| crystal | symmetry | method | volume [Å³ per atom] |
|---|---|---|---|
| Sr$_3$Ca$_5$Mn$_8$O$_{24}$ | Pmc2$_1$ | r2SCAN+U | 10.6 |